DFT results

Within r2SCAN+rVV10, a single Ru adatom on the Cu(111) surface whose outermost layer is one-quarter Sb (remark: the adatom is metastable, as it's lower once it enters or rearranges the surface; the added element's arrangement is assumed) is found to have a shortest distance to an Cu atom at the most stable adsorption site of 2.49 Å, a height above the topmost atom of the clean surface at the most stable adsorption site of 1.16 Å, a Bader charge at the most stable site of 0.01 e and an abs(μ_spin) on the adatom (Hirshfeld, lowest site) of 1.97 Bohr magnetons.